{"formula": "YAuO", "sg": "P4/nmm", "case": "Ta_Y defect, 1 in every 8 substituted", "xc": "r2SCAN", "substitution energy [eV]": 3.17}
{"formula": "BaLaAuTe3", "sg": "Cmcm", "case": "neutral Au_La defect, 36-atom supercell, referenced to the pure elements", "xc": "HSE06", "remark": "doubtful: it includes the strain energy of another functional's geometry", "formation energy [eV]": 6.95}
{"formula": "LiSeAsS(010)", "sg": "Cm", "case": "film thickness 10.6 Å", "xc": "optB88-vdW", "ionization potential [eV]": 5.24}
{"formula": "AgCu3In", "sg": "P-1", "xc": "SG4", "density of states within about 0.4 eV of the Fermi level [states/eV per atom]": 0.304}
{"formula": "NbPdGe", "sg": "P-62m", "case": "neutral Nb_Pd defect, 27-atom supercell, referenced to the pure elements", "xc": "SevenNet-0 (machine-learned potential)", "formation energy [eV]": 0.22}
{"formula": "SrRuO3", "sg": "I4/mcm", "case": "Hf substituting for Sr, 1 in 8", "xc": "r2SCAN", "lattice constant a [Å]": 5.482, "lattice constant c [Å]": 7.968, "mean distance from the doped site to its 12 nearest neighbours [Å]": 2.572, "change in volume per atom [%]": -1.306}
{"formula": "BaYCo2O5", "sg": "P4/mmm", "case": "neutral v_Ba defect, supercell of 36 atoms", "xc": "PBEsol+DMFT", "largest lasting moment of a d shell in the paramagnet [μB]": 3.302, "largest instantaneous moment of a d shell [μB]": 3.368}
{"formula": "Pt5Al", "sg": "P-62m", "xc": "r2SCAN", "computed band gap [eV]": 0.00}
{"formula": "Y4AsTe3", "sg": "Cmmm", "case": "neutral N_i defect, 32-atom supercell, referenced to the pure elements", "xc": "r2SCAN", "formation energy [eV]": -1.34}
{"formula": "Ta4ReWMn2", "sg": "Pmm2", "xc": "BEEF-vdW", "density of states within about 0.4 eV of the Fermi level [states/eV per atom]": 0.501, "energy of mixing from Ta2WMn and Ta2ReMn in the Pmma structure [meV/atom]": 0.216}
{"formula": "Y2Ni4SnGe3", "sg": "P-4m2", "xc": "r2SCAN", "lattice constant a [Å]": 4.103, "lattice constant c [Å]": 9.829}
{"formula": "ordered Sn0.8Ge0.2SSe", "sg": "Cm", "case": "ultrathin sheet, 2 layers thick", "xc": "r²SCAN+rVV10", "cleavage energy [J/m2]": 0.31}
{"formula": "WMoS3Se", "sg": "Cm", "case": "neutral Mo interstitial, 36-atom cell", "xc": "GW (G0W0@PBEsol)", "remark": "doubtful", "computed widest gap near the Fermi level [eV]": 0.406, "computed gap between filled and empty levels [eV]": 0.406}
{"formula": "TiSn3S8", "sg": "P3m1", "case": "neutral v_S defect (site 1 of 8), supercell of 48 atoms", "xc": "HSE06+D3(BJ)", "remark": "doubtful", "computed widest gap near the Fermi level [eV]": 0.805}
{"formula": "Rh2Pt7(10-10)", "sg": "P-31m", "case": "film thickness 8.2 Å", "xc": "r2SCAN", "surface energy [J/m2]": 2.22}
{"formula": "Ge2Bi2Se5", "sg": "Cm", "xc": "HSE06", "computed band gap [eV]": 0.64}